Calculated properties

Calculations on PbMg5Se4Te2 (P3m1, trigonal) with SG4 (remark: doubtful) yield a hole mass (harmonic mean over directions) of 0.518 m_e.
Calculations on PbCdZnSe3 (P3m1, trigonal) with TASK yield a hole mass (harmonic mean over directions) of 0.713 m_e.